First-principles data

Q: What does r2SCAN with HSE06's shift give for amorphous As–Te–Se (40 at.% As, 29 at.% Te and 31 at.% Se) (remark: a learned potential made the glass)?
A: The refractive index at 1550 nm is 3.663.

Q: What does r2SCAN with HSE06's shift give for amorphous zirconium tellurium oxide (Zr$_{0.13}$Te$_{0.87}$O$_{2}$) (remark: a learned potential made the glass)?
A: The theoretical Tauc gap is 3.55 eV and the refractive index at 633 nm is 2.159.